Simulation summary

tetragonal CePtPO in #129 by PBEsol => reflectance at 589 nm 30.82 %, refractive index at 589 nm 1.485, extinction coefficient at 589 nm 1.553, extinction coefficient at 193 nm 1.568